First-principles data

| compound | space group | case | expt. | theory | remark | result |
|---|---|---|---|---|---|---|
| trigonal Mn2O6Zn | P-31m | - | - | r²SCAN+U+rVV10 | - | formation energy -1.46 eV/atom |
| tetragonal InNaSe4Sn | I-4 | - | - | r2SCAN meta-GGA | - | electronic permittivity by r2SCAN 5.35 |
| TiTa3N4 | Pm-3m | - | - | r2SCAN meta-GGA | - | density 12.95 g/cm³; energy above competing phases 265 meV/atom; cohesive energy 7.20 eV/atom; states at Fermi level 0.42 per eV per atom |
| cubic CdNi6Pr12 | Im-3 | - | - | r²SCAN+rVV10 | - | density 7.07 g/cm³; energy above competing phases -5 meV/atom; states at Fermi level 0.82 per eV per atom |
| monoclinic AsCd2Sb3Sn2 | C2 | Al interstitial | - | a hydrogen-like model (on r²SCAN+rVV10's band mass) | a hydrogen-like estimate | defect's donor level, below the conduction-band bottom 0.00 eV; defect's deepest level, from the nearer band edge 0.00 eV |
| HfSi | Fm-3m | - | HfSi (Pnma): density = 10.28 g/cm³ (X-ray) | r2SCAN meta-GGA | - | density 8.99 g/cm³; cohesive energy 6.12 eV/atom; states at Fermi level 0.224 per eV per atom |
| hexagonal Al3NZr5 | P63/mcm | - | - | DFT (PBEsol) | - | shear modulus 75 GPa; Young's modulus 188 GPa |
| LaNdAl6 | P-6m2 | - | - | r2SCAN meta-GGA | 4f moments left out | net magnetic moment 0.00 μB/atom |